compound; symmetry; method; result
In₈Se; I4/mmm; r2SCAN meta-GGA; "spectral reflectance R(λ) at 450 nm 77 %; spectral reflectance R(λ) at 550 nm 82 %; spectral reflectance R(λ) at 633 nm 81 %; spectral reflectance R(λ) at 650 nm 80 %"
PrPdSi; P2₁/c; r2SCAN meta-GGA; "n(Pr 5d) per atom summed over filled states 2.1; centre of gravity of the occupied Pr 5d states with respect to the Fermi energy -2.42 eV; n(Pd 4d) per atom summed over filled states 9.2; centre of gravity of the occupied Pd 4d states with respect to the Fermi energy -3.62 eV; n(Si 3p) per atom summed over filled states 3.0; centre of gravity of the occupied Si 3p states with respect to the Fermi energy -2.70 eV"
LaScSe₂; R3̄m; r2SCAN meta-GGA; "La 5d partial density of states at the Fermi level per eV per La atom 0.80; La 4f partial density of states at the Fermi level per eV per La atom 0.22; Sc 3d partial density of states at the Fermi level per eV per Sc atom 0.94; Se 4p partial density of states at the Fermi level per eV per Se atom 0.066"
Ag₃TiF₈; C222; r2SCAN meta-GGA; "nearest-neighbour bond length d(Ti–F) 1.86 angstrom; nearest-neighbour bond length d(Ag–F) 2.15 angstrom"
Ti₈Si; I4/mmm; r2SCAN meta-GGA; "absorption cross section per unit volume of a small sphere in water from 400 to 700 nm 14 μm²/μm³; absorption cross section per unit volume of a small sphere in water from 700 to 1350 nm 5.0 μm²/μm³"
Ti₂PdAu; P4/mmm; r2SCAN meta-GGA; maximum ρλ over the transport axes 9.28 ×10⁻¹⁶ Ω m²
NbNi₁₂Ga₃; P4/mmm; r2SCAN meta-GGA; E_form -0.29 eV atom⁻¹
CsCeTe₂; P6₃/mmc; r2SCAN+rVV10 shifted to the HSE06 gap; "RI (long-wavelength limit) 2.27; high-frequency dielectric constant ε∞ 5.17; RI at 589 nm 2.42; optical anisotropy Δn in the long-wavelength limit 0.092; Δn at 589 nm 0.133; lowest photon energy with direct absorption coefficient α_dir ≥ 1 μm⁻¹ 3.38 eV"
AgInSe2; R-3m; r2SCAN meta-GGA; "ε2 at 0.5 eV excluding the intraband (Drude) term 6.9; ε2 at 0.75 eV excluding the intraband (Drude) term 2.2; ε2 at 1 eV excluding the intraband (Drude) term 1.2; ε2 at 1.25 eV excluding the intraband (Drude) term 0.89; ε2 at 1.5 eV excluding the intraband (Drude) term 0.99; ε2 at 2 eV excluding the intraband (Drude) term 2.3"
Y₅Ni₂Pt; I4/mcm; r2SCAN meta-GGA; "Fermi-level density of states g(EF) in the presence of SOC 0.96 per eV per atom; atomisation energy per atom including spin-orbit effects 4.87 eV atom⁻¹"
NiCu; Pmmn; r2SCAN meta-GGA; "smallest nickel–nickel separation d_min 2.45 angstrom; nearest-neighbour bond length d(Ni–Cu) 2.46 angstrom"
Tl₃Bi₃UTe₈; R3̄m; r2SCAN+rVV10; E_form -0.45 eV atom⁻¹
Li2RhPtCd2In2; P-4m2; r2SCAN meta-GGA; "avg. Bader charge (Li) 0.86 e; avg. Bader charge (Rh) -1.01 e; avg. Bader charge (Pt) -1.32 e; avg. Bader charge (Cd) 0.08 e; avg. Bader charge (In) 0.23 e"
AcCrO₄F; C2/m; r2SCAN shifted to the HSE06 gap; "RI (long-wavelength limit) 1.85; high-frequency dielectric constant ε∞ 3.44; RI at 589 nm 1.91; optical anisotropy Δn in the long-wavelength limit 0.083; Δn at 589 nm 0.093; Abbe number Vd 20"
Zr₃Ir₂Sn₃; P6̄2m; r2SCAN meta-GGA; "wavelength of the reflectance dip 430 nm; reflectance at the dip minimum 51 %"
K₃HgBr₅; I4/mcm; r2SCAN+rVV10; "energy above the ground-state hull 41 meV per atom; cohesive energy per atom 2.69 eV atom⁻¹; crystallographic density Dx 4.08 g cm⁻³; ΔHf (incl. SOC) -1.474 eV atom⁻¹"